First-principles data

Ca2P2Se6 (P21/c) by r2SCAN+rVV10 -> density 4.14 g/cm³, energy above competing phases -94 meV/atom, cohesive energy 3.84 eV/atom
NiGeSi (F-43m, no. 216) by r2SCAN -> density 6.23 g/cm³, energy above competing phases 126 meV/atom, cohesive energy 4.58 eV/atom, states at Fermi level 0.30 per eV per atom
SrPdF4 (I4/mcm) by r2SCAN+rVV10 -> density 5.03 g/cm³, energy above competing phases -2 meV/atom, cohesive energy 4.51 eV/atom [observed: density = 4.97 g/cm³ (KBrF4 type, pycnometry)]
Ti2N (Cmcm) by r2SCAN -> density 4.79 g/cm³, energy above competing phases 159 meV/atom, cohesive energy 6.02 eV/atom, states at Fermi level 0.39 per eV per atom [observed: Ti2N (P42/mnm): density = 4.913 g/cm³ (X-ray density)]